Simulation summary

## H:Si(001)-2×1, band of the Si-H stretch of SiH2 bonded to two Si (4 modes per cell) at the reacting site before the step H* + H* → H2(g) (with both atoms from the first of two neighbouring top atoms that aren't dimerised (SiH-H and SiH-H); each site atom also has an outer H), A_cell = 2.4 nm²
PBEsol results
intensity-weighted band center in the harmonic approximation: 2096 cm-1

## α-cristobalite SiO2(101) with OSi(CH3)3 and OH surface densities of 2.4 and 2.4 nm⁻², respectively, band of the symmetric C-H stretch of CH3 bonded to Si (12 modes per cell), A_cell = 1.6 nm²
r2SCAN+rVV10 results
remark: such values missed their lab check in r2SCAN+rVV10; one of several forms of this termination
intensity-weighted band center in the harmonic approximation: 3019 cm-1
Morse estimate of the anharmonic vibrational wave number: 2892 cm-1
harmonic frequency ω of the deuterated analog (D for H): 2170 cm-1